DFT results

CaGaInSr (F$\bar{4}$3m, no. 216)
functional: r²SCAN
interband ε2 (3 eV): 6.8
interband ε2 (5 eV): 4.7